the N-terminated rock-salt TiN(111) / Al-terminated θ-CuAl2(110) junction (listed from the bottom up, matched at 19:7 surface cells, strained by up to 1.4%, each crystal's close-packed rows turned from the last one's by 10°) was studied in r2SCAN (remark: an idealized interface; a layer is distorted or partly rebuilt; a lower structure may exist), where its net Bader charge per unit area on the bottom TiN layer equals -11.9 e/nm² and its areal net Bader charge of the upper CuAl2 equals 11.9 e/nm².